Simulation summary

Hf₂CB (I4₁/amd) / HSE06 / calculated band gap: 0.00 eV
Pd₆In₃Tl₂Ga (Cmmm) / PBEsol (remark: without LO-TO splitting) / highest zone-center phonon: 197 cm-1
CaZnP (C2/m), +3% uniaxial strain along [010] / PBEsol / lowest optical phonon at the zone centre (negative if imaginary): 123.1 cm⁻¹
Sc₂In₂AlN₅ (R3m) / HSE06 / calculated smallest direct gap: 3.395 eV
Sc₂SnSe₄ (C2/m) / r2SCAN (remark: without LO-TO splitting) / highest zone-center phonon: 273 cm-1
BaCu2GeS3Se (P1), +1% biaxial strain in the (100) plane / PET-OMat-S (machine-learned potential) (remark: doubtful: this method may have relaxed the cell to another structure than the given one) / lowest optical phonon at the zone centre (negative if imaginary): 31.50 cm⁻¹
rhombohedral GdOF / HSE06 / calculated band gap: 6.21 eV
SrCu₂Sn₂ (C2/m), ε_[001] = +2%, uniaxial / r2SCAN / lowest optical phonon at the zone centre (negative if imaginary): 94.08 cm⁻¹
YPd₄Ag (F4̄3m) / PET-OMat-S (machine-learned potential) / bulk modulus: 122 GPa
L12 MnNi₃ (Pm3̄m) / LDA / magnetic moment: 1.22 μB/atom [experimental value: saturation moment per atom = 1.015 μB (ordered, annealed 3 weeks at 470 C, extrapolated to infinite field and 0 K, specific magnetization)]
Al4PAs2Sb (Pmm2) / MS1 / hole mass (harmonic mean over directions): 0.367 m_e
SrAl2SnO6 (R3) / r2SCAN / highest zone-centre vibration of the computed cell: 753.1 cm⁻¹
Cu₂HgBrCl₂I (P1) / r2SCAN / lowest optical phonon at the zone centre (negative if imaginary): 27.31 cm⁻¹
TiRuAuSn (I-4m2) / PBEsol / volume: 16.2 Å³/atom
Ge₂PtS₂Te (P3m1) / PBEsol / elastic constant C33: 77.47 GPa / elastic constant C44: 33.74 GPa / Poisson's ratio (Hill average): 0.363 / longitudinal speed of sound in a polycrystal: 3.752 km/s / transverse speed of sound in a polycrystal: 1.739 km/s / elastic Debye temperature: 217.3 K
TaMoSi2As2 (P4mm) / r2SCAN / formation energy: -0.41 eV/atom